Compound, System, Functional, Remark, Result
gas-phase dissociation SnH2(OMe2) → SnH(OMe2) + H, -, ωB97M-V//ωB97X-D3(BJ), not checked against measurements, bond dissociation energy at 0 K 2.76 eV
polar o-phase (Pca21) HfO2 (010) film with 6 layers of metal ions and vacuum on both sides, "polar c axis, 2×1 supercell, clean surfaces", HSE06 on r2SCAN+rVV10 geometries, not checked against measurements; the k-mesh can miss a band edge, ionisation energy (face with the higher vacuum level) 8.89 eV; ionisation energy (face with the lower vacuum level) 8.86 eV; electron affinity (face with the higher vacuum level) 3.46 eV; electron affinity (face with the lower vacuum level) 3.43 eV; theoretical band gap (counting any surface states) 5.43 eV